Computed values

wurtzite GaN (space group P63mc), Mg on Ga's site next to a vacancy of N, charge +1, spin 1/2, about Cs symmetry, nucleus: Ga with 4 N at 1.93 to 2.00 Å, 5.29 Å from the atom with the most spin, mean of 2 alike by r2SCAN on HSE06 geometries (remark: this charge is never the stable one; rough, as it's sensitive to the k-mesh; the isotropic part lacks core polarization; in a test radical the isotropic part was over 25% off the all-electron value) -> isotropic ⁶⁹Ga hyperfine coupling a 18.9 MHz, axial ⁶⁹Ga hyperfine coupling b (A∥ = a + 2b) 1.74 MHz